DFT-r2SCAN run on Ta5Ru6Ni in Immm, (001) surface, 6.4 Å film finished: WF = 4.84 eV
DFT-HSE06 run on AcAuAsH in P3m1 finished: calculated maximum gap around the Fermi energy = 0.498 eV, calculated E_LUMO − E_HOMO = 0.498 eV
DFT-PBEsol run on Sc3MnN in R-3c finished: magnetic moment = 0.56 μ_B/atom
DFT-PBEsol run on KBaBi, film, in (11-20) orientation,, ≈12 Å thick, K → Rb substitution at the outermost K sites finished: WF = 2.55 eV